Calculated properties

## TlCa<sub>2</sub>IO<sub>6</sub> in R3
RS-DDH results
computed band gap E<sub>g</sub>: 4.55 eV

## Ba<sub>2</sub>N<sub>2</sub>Br in C2/c, -1.6% uniaxial strain along [100]
r2SCAN+SOC results
computed band gap E<sub>g</sub>: 0.00 eV

## Al<sub>3</sub>PAs<sub>2</sub> in Cmc2<sub>1</sub>
PBEsol results
computed band gap E<sub>g</sub>: 1.70 eV

## ordered ZnS<sub>0.4</sub>Te<sub>0.6</sub> in I-4m2
WC results
computed band gap E<sub>g</sub>: 1.31 eV